Nb$_{16}$Mg$_{2}$C$_{9}$ (space group C2/m, No. 12) (mid pair) was studied in DFT-r2SCAN, where its shortest distance between the two Mg atoms equals 4.355 Å.
Within DFT-r2SCAN, In$_{7}$MgAu$_{4}$ (space group Immm, No. 71) (close dopant pair) is found to have a shortest distance between the two Mg atoms of 3.325 Å.